First-principles data

| Compound | Functional | Remark | Thermodynamic threshold energy at 0 K [eV] |
|---|---|---|---|
| gas-phase ion-pair formation e⁻ + TeMe2 → TeMe⁻ + CH3⁺ + e⁻ | r²SCAN-D4//ωB97X-D3(BJ) | not checked against measurements | 10.56 |